fluorite-type PtAl₂, (111)-oriented surface, 13.6 Å film by MS2 (remark: doubtful: it includes the strain energy of another functional's geometry) → surface energy 1.37 J/m2
HfZrO4 (space group Pc), (010) surface, 15.1 Å film by PBE+rVV10L (remark: doubtful: it includes the strain energy of another functional's geometry) → surface energy 2.01 J/m2
zincite (ZnO), (101̄0)-oriented surface, 5.7 Å film by PET-OMAD-S (machine-learned potential) → surface energy 0.92 J/m2
C2/c FeSiO₃ clinopyroxene, (001)-oriented surface, 7.5 Å film by r2SCAN+rVV10 (remark: doubtful: it includes the strain energy of another functional's geometry) → surface energy 1.63 J/m2